DFT results

Formula, Case, Functional, Remark, Result
O vacancy in amorphous In–Si–O with a cation ratio In:Si of 14:1, averaged across sites, r²SCAN, "a learned potential made the glass; probably too shallow; leaves out levels buried in the valence band, so may be too shallow; some of its traps are shallow in r2SCAN, and may ionise in a larger cell", "filled Kohn-Sham defect level relative to the conduction band minimum, charge 0 -0.36 eV"
wurtzite CdS (P63mc) with I on 2.78% of the S sites (5.5×10²⁰ cm⁻³), "periodic array of neutral dopants, at the undoped r2SCAN+rVV10 lattice, no spin-orbit coupling", r²SCAN, not checked against measurements, Fermi level relative to the conduction band minimum 0.943 eV